Calculated properties

- tetragonal Nb1 Ru4 Sn3 (I4/mmm): r²SCAN Nb 4d orbital occupancy per atom 4.0, band center ε_4d − EF of occupied Nb states -3.71 eV, Ru 4d orbital occupancy per atom 7.6, band center ε_4d − EF of occupied Ru states -2.93 eV, Sn 5s orbital occupancy per atom 1.2, band center ε_5s − EF of occupied Sn states -9.23 eV
- tetragonal F8 K2 Pa1 Tl1 (I-4m2): r²SCAN Pa 6d orbital occupancy per atom 1.3, VBM-referenced center of mass of the occupied Pa 6d partial DOS -4.08 eV, Pa 5f orbital occupancy per atom 1.3, VBM-referenced center of mass of the occupied Pa 5f partial DOS -3.01 eV, F 2p orbital occupancy per atom 5.5, VBM-referenced center of mass of the occupied F 2p partial DOS -2.83 eV
- Pt3Cu (R-3m): r²SCAN Pt 5d orbital occupancy per atom 9.0, band center ε_5d − EF of occupied Pt states -3.37 eV, Cu 3d orbital occupancy per atom 9.7, band center ε_3d − EF of occupied Cu states -2.36 eV
- orthorhombic In1 Mg3 Sn2 (Cmmm): r²SCAN Sn 5p orbital occupancy per atom 3.3, band center ε_5p − EF of occupied Sn states -3.01 eV
- monoclinic C5H5O2N3 (P21/m): r2SCAN+rVV10 C 2p orbital occupancy per atom 2.4, VBM-referenced center of mass of the occupied C 2p partial DOS -5.23 eV, H 1s orbital occupancy per atom 0.7, VBM-referenced center of mass of the occupied H 1s partial DOS -5.70 eV, O 2p orbital occupancy per atom 4.6, VBM-referenced center of mass of the occupied O 2p partial DOS -3.38 eV
- chalcopyrite CuBSe2 (I-42d): r²SCAN Cu 3d orbital occupancy per atom 9.8, VBM-referenced center of mass of the occupied Cu 3d partial DOS -2.19 eV, B 2p orbital occupancy per atom 2.3, Se 4p orbital occupancy per atom 4.3, VBM-referenced center of mass of the occupied Se 4p partial DOS -4.54 eV
- TiV2Pd (Ama2): r²SCAN Ti 3d orbital occupancy per atom 2.9, band center ε_3d − EF of occupied Ti states -1.66 eV, V 3d orbital occupancy per atom 3.9, band center ε_3d − EF of occupied V states -1.45 eV, Pd 4d orbital occupancy per atom 9.1, band center ε_4d − EF of occupied Pd states -4.19 eV
- monoclinic N4 Nb1 Ti2 Zr1 (P2/m): r²SCAN Zr 4d orbital occupancy per atom 2.5, band center ε_4d − EF of occupied Zr states -4.59 eV, Ti 3d orbital occupancy per atom 2.4, band center ε_3d − EF of occupied Ti states -4.07 eV, Nb 4d orbital occupancy per atom 3.5, band center ε_4d − EF of occupied Nb states -4.01 eV